First-principles data

At the rVV10 level, a two-dimensional (2D) nanosheet of SiS2 (bilayer, one layer rotated by 180°, S directly above S) shows an E_vac − E_CBM of 5.36 eV.
According to rVV10, a two-dimensional (2D) nanosheet of SnAt2 (bilayer, one layer rotated by 180°, At directly above At) has an E_vac − E_CBM of 4.14 eV.